monoclinic ZrO2, Sr–C complex (Sr(Zr)–C(O)), charge +1, spin 1/2, on the O site with 3 Zr at a mean 2.09 Å, about C1 symmetry, nucleus: Sr with 6 O at 2.31 to 2.44 Å and 1 C at 2.54 Å, part of the defect, 2.54 Å from the atom with the most spin
functional: r2SCAN on HSE06 geometries
remark: this charge is never the stable one; the isotropic part lacks core polarization
a_iso(⁸⁷Sr): 0.91 MHz
axial hyperfine constant b(⁸⁷Sr) (with A∥ = a + 2b): -0.90 MHz